La5Pd6 in Cmmm by DFT-r2SCAN -> reflectivity for light of wavelength 450 nm 46 %, reflectivity for light of wavelength 550 nm 47 %, reflectivity for light of wavelength 633 nm 49 %, reflectivity for light of wavelength 650 nm 50 %
Y3Mg3Au2Zn in P-62m by DFT-r2SCAN -> λ at the reflectance dip 460 nm, reflectance at the dip 57 %
Tl2SnO3 in Pnma by DFT-r2SCAN -> mean Bader atomic volume of thallium 26.7 Å^3, mean Bader atomic volume of tin 10.6 Å^3, mean Bader atomic volume of oxygen 13.7 Å^3
Ca6Au5Ga in Immm by DFT-r2SCAN -> density of states at the Fermi level with spin-orbit coupling 0.51 per eV per atom